YRhS (F-43m, No. 216) by DFT (PBEsol) (remark: without LO-TO splitting) => ω_max(Γ) 213 cm^-1
KLiCdS2 (P2/c, No. 13) by r2SCAN meta-GGA (remark: without LO-TO splitting) => ω_max(Γ) 639 cm^-1
Mg2NiPd (Fm-3m, No. 225) by r2SCAN meta-GGA (remark: without LO-TO splitting) => ω_max(Γ) 310 cm^-1
Na2TlCl3 (Immm, No. 71) by MACE-MPA-0 (machine-learned potential) (remark: without LO-TO splitting) => ω_max(Γ) 161 cm^-1
BaSnF6 (R-3m, No. 166), uniaxially strained by -2% along [11-20] by r2SCAN meta-GGA (remark: without LO-TO splitting) => ω_max(Γ) 589 cm^-1
YPdCu4 (R3m) by HSE06 hybrid DFT (remark: without LO-TO splitting) => ω_max(Γ) 293 cm^-1
Hf2SnSSe5 (Cm, No. 8), uniaxially strained by +2% along [010] by r²SCAN+D3(BJ) (remark: without LO-TO splitting) => ω_max(Γ) 290 cm^-1
BaPtBiO6 (P312, No. 149), uniaxially strained by +1% along [11-20] by r2SCAN meta-GGA (remark: without LO-TO splitting) => ω_max(Γ) 636 cm^-1
CaCuTeF (P4/nmm, No. 129), -1.5% equibiaxial strain in (001) by DFT (PBEsol) (remark: without LO-TO splitting) => ω_max(Γ) 300 cm^-1
Mg3Y6Al2In (Immm, No. 71) by PET-OMAD-S (machine-learned potential) (remark: without LO-TO splitting) => ω_max(Γ) 247 cm^-1
NaLiHg2I6 (Cm, No. 8) by r2SCAN meta-GGA (remark: without LO-TO splitting) => ω_max(Γ) 195 cm^-1
Na2In2S3Se (C2, No. 5), fixed Ag2In2S3Se cell by PET-MAD-S 1.6 (machine-learned potential) (remark: without LO-TO splitting) => ω_max(Γ) 351 cm^-1